Simulation summary

Task: estimate the ωB97M(2) with measured sublimation enthalpies result for the reaction Mo(CH2CHCHCH2)3(g) + 16/3 O3(g) → Mo(s) + CH2CHCHCH2(g) + 8 CO2(g) + 6 H2(g) (remark: the same calculation in ωB97M-V missed its lab check).
Answer: enthalpy of reaction at 298 K -44.13 eV